Simulation summary

Formula & Symmetry & Case & Functional & Lattice constant a [Å] & Mean distance from the doped site to its 4 nearest neighbours [Å] & Change in volume per atom [%] \\
\hline
ordered Mg$_{0.75}$Zn$_{0.25}$O & P$\bar{4}$3m & chlorine-for-oxygen substitution, sublattice concentration 1/16 & DFT-r2SCAN & 4.632 & 2.406 & 5.144 \\